Crystal & Symmetry & System & Method & Remark & Result \\
\hline
Au & Fm$\bar{3}$m & - & WC & - & density of states within about 0.2 eV of the Fermi level 0.295 states/eV per atom; mean Fermi velocity 13.11 10⁵ m/s \\
SnSi$_4$C$_2$Ge$_3$ & Cm & [001] axis strained uniaxially by +2% & DFT (r2SCAN) & - & density of states within about 0.2 eV of the Fermi level 0.107 states/eV per atom \\
Cr$_2$Nb$_3$N$_5$ & P$\bar{6}$m2 & - & DFT (LDA) & - & density of states within about 0.2 eV of the Fermi level 0.430 states/eV per atom \\
CaTiFe$_4$ & F$\bar{4}$3m & in the CaZrFe$_4$ lattice & DFT-PBE & doubtful & density of states within about 0.2 eV of the Fermi level 0.751 states/eV per atom; spin polarisation near the Fermi level 23.94 %; largest spin moment on one atom 1.910 μB \\
SiSn & Fm$\bar{3}$m & - & DFT-PBE & - & density of states within about 0.2 eV of the Fermi level 0.546 states/eV per atom; energy relative to the P-3m1 structure 92.73 meV/atom \\
CdSn$_3$S$_4$ & P4mm & external pressure of 6 GPa & DFT-PBEsol & - & density of states within about 0.2 eV of the Fermi level 0.262 states/eV per atom \\
MgPbF$_6$ & P4/mmm & external pressure of 1.5 GPa & PW91 & - & density of states within about 0.2 eV of the Fermi level 0.324 states/eV per atom \\
gamma′-TiCo$_3$ & - & - & DFT-PBE & - & density of states within about 0.2 eV of the Fermi level 1.126 states/eV per atom; mean Fermi velocity 2.415 10⁵ m/s; spin polarisation near the Fermi level -75.06 %; largest spin moment on one atom 1.081 μB \\
Ba2FeMoSe6 & I4/m & at 1.5 GPa & r²SCAN+rVV10 & - & density of states within about 0.2 eV of the Fermi level 0.793 states/eV per atom; spin polarisation near the Fermi level 4.90 %; largest spin moment on one atom 3.127 μB \\
NbO$_2$ & Fm$\bar{3}$m & external pressure of 6 GPa & DFT-PBE & - & density of states within about 0.2 eV of the Fermi level 1.212 states/eV per atom; mean Fermi velocity 1.818 10⁵ m/s \\
CuPt-ordered Ga$_2$AsSb & R3m & +3% axial strain along [0001] at fixed cross-section & DFT (LDA) & doubtful & density of states within about 0.2 eV of the Fermi level 0.042 states/eV per atom \\
MnFeCo$_3$Pd$_3$ & R$\bar{3}$m & - & WC & - & density of states within about 0.2 eV of the Fermi level 0.989 states/eV per atom; spin polarisation near the Fermi level -49.29 %; largest spin moment on one atom 3.231 μB \\
TiNbGa$_2$ & Pmmm & -2.25% equibiaxial strain in (001) & DFT (LDA) & - & density of states within about 0.2 eV of the Fermi level 0.458 states/eV per atom; mean Fermi velocity 5.056 10⁵ m/s; energy relative to the unstrained cell 15.15 meV/atom; mean in-plane stress, positive in tension -6.737 GPa \\
HfWZr2Si4 & Pm & -3% uniaxial strain along [010] & DFT-PBE & - & density of states within about 0.2 eV of the Fermi level 0.444 states/eV per atom \\
PdSn$_4$ & Ccce & -1.5% axial strain along [001] at fixed cross-section & DFT (r2SCAN) & - & density of states within about 0.2 eV of the Fermi level 0.344 states/eV per atom; energy relative to the unstrained cell 1.968 meV/atom; uniaxial stress, positive in tension -1.632 GPa \\
PtCoPd & Imm2 & - & DFT-PBEsol & - & density of states within about 0.2 eV of the Fermi level 0.931 states/eV per atom; mean Fermi velocity 3.451 10⁵ m/s; spin polarisation near the Fermi level -53.81 %; largest spin moment on one atom 1.968 μB \\
RuCuAl & I4mm & - & DFT-PBEsol & - & density of states within about 0.2 eV of the Fermi level 0.976 states/eV per atom; mean Fermi velocity 2.947 10⁵ m/s \\
HfZrTiSe$_6$ & R3 & - & DFT (LDA) & doubtful & density of states within about 0.2 eV of the Fermi level 0.184 states/eV per atom \\
Ni$_3$Pd$_3$Sn$_2$ & Pmm2 & in the Ni$_3$Cu$_3$Sn$_2$ lattice & DFT (r2SCAN) & - & density of states within about 0.2 eV of the Fermi level 0.444 states/eV per atom \\
Heusler AuAgZn$_2$ & - & - & RPBE & - & density of states within about 0.2 eV of the Fermi level 0.244 states/eV per atom; mean Fermi velocity 14.12 10⁵ m/s \\
Ni2PtPd & C2/m & -1% biaxial strain in the (001) plane & WC & - & density of states within about 0.2 eV of the Fermi level 1.464 states/eV per atom; mean Fermi velocity 2.605 10⁵ m/s; spin polarisation near the Fermi level -69.55 %; largest spin moment on one atom 0.780 μB \\
Fe2Pt3Ni3 & P4mm & - & PW91 & - & density of states within about 0.2 eV of the Fermi level 0.885 states/eV per atom; spin polarisation near the Fermi level -53.96 %; largest spin moment on one atom 3.017 μB \\
PbGeCS & P3m1 & -1% equibiaxial strain in (0001) & PBE+D3(BJ) & doubtful & density of states within about 0.2 eV of the Fermi level 0.102 states/eV per atom \\
Cu3SbSe4 & I-42m & +1% biaxial strain in the (001) plane & DFT-PBEsol & - & density of states within about 0.2 eV of the Fermi level 0.332 states/eV per atom; energy relative to the unstrained cell 0.899 meV/atom; mean in-plane stress, positive in tension 0.650 GPa \\